- GeSe(100) with a LiCl(100) overlayer: r2SCAN+rVV10 work of separation 0.249 J/m², shortest distance across 3.36 Å, interface dipole 0.00830 eV
- monolayer InSe on Bi(01-12): r2SCAN+rVV10 with HSE06 band edges (remark: this method failed a lab check: a barrier's change between two contacts, against spectra) electron barrier 0.162 eV, hole barrier 2.25 eV
- MnF2(100) with a Ru(10-11) overlayer: r2SCAN+rVV10 (remark: this method failed a lab check: work of separation) work of separation 1.00 J/m²
- P-3m1 La2O3(0001) on Amm2 BaTiO3(100): r2SCAN+rVV10 with HSE06 band edges valence offset (film less substrate) -0.248 eV, conduction offset (film less substrate) 1.51 eV